Q: What does OFR2 give for ZrSnO4 (zirconium tin oxide) (C2/c) (remark: doubtful: it includes the strain energy of another functional's geometry)?
A: The enthalpy of formation is -2.61 eV per atom.

Task: estimate the hybrid DFT (HSE06) result for intermetallic Au8CuIn2 (Immm) (remark: doubtful: it includes the strain energy of another functional's geometry).
Answer: enthalpy of formation -0.10 eV per atom

Task: estimate the PET-MAD-S 1.6 (machine-learned potential) result for PbAgSeF (P4/nmm).
Answer: enthalpy of formation -1.20 eV per atom

Q: What does r²SCAN+rVV10 give for a two-dimensional (2D) nanosheet of Zr3VS8 (zirconium vanadium sulfide) (R-3m) (1 ML)?
A: The enthalpy of formation is -1.56 eV per atom.

Q: What does vdW-DF give for a sheet of Tl4ZrSe4 (C2/m) (1 layer) (remark: doubtful: it includes the strain energy of another functional's geometry)?
A: The enthalpy of formation is -0.70 eV per atom.

Task: estimate the DFT (r2SCAN) result for intermetallic LaYMg2Cd4 (P4/mmm).
Answer: enthalpy of formation -0.36 eV per atom

Q: What does vdW-DF give for a two-dimensional (2D) nanosheet of Nb2IrS6 (niobium iridium sulfide) (C2/m) (1 ML) (remark: doubtful: it includes the strain energy of another functional's geometry)?
A: The enthalpy of formation is -0.87 eV per atom.

Q: What does BEEF-vdW give for TiHfSi2O8 (Imm2)?
A: The enthalpy of formation is -2.84 eV per atom.